DFT results

compound; symmetry; functional; enthalpy of formation [eV/atom]
ordered Ge0.5Si0.5; P2_1, #4; DFT-r2SCAN; 0.0
barium aluminum oxide Ba4Al6O13; I-43m, #217; DFT-HSE06; -3.1
Al3SiCN3; Cmc2_1, #36; DFT-r2SCAN; -1.2
IrAlSi; Pbca; DFT-r2SCAN; -0.8
cobalt nickel silicide CoNiSi; Pnma, #62; DFT-r2SCAN; -0.4
Sc3Zr5Ga2C5Br; R3m, #160; DFT-r2SCAN; -1.0
B2SO6; P21/c; r2SCAN+rVV10; -2.0
Li3Sb(OH)6Cl2; P321, #150; r2SCAN+rVV10; -1.5
MnFe2VSb(PO4)6; R3, #146; r2SCAN+U; -2.3
thorium nickel antimonide Th3Ni4Sb4; I-42m, #121; DFT-r2SCAN; -0.7
ordered Cs0.5K1.5SnCl4; P1, #1; r2SCAN+rVV10; -1.8
MnFeAu2 intermetallic; I4/mmm, #139; DFT-r2SCAN; -0.1
Sr5Si2N6; C2/c, #15; DFT-r2SCAN; -1.2
SrLaPt6P2; P4mm; DFT-r2SCAN; -1.0
Pd2PBr; P-4m2, #115; DFT-HSE06; -0.4
LuGeO3; P41212; DFT-r2SCAN; -2.8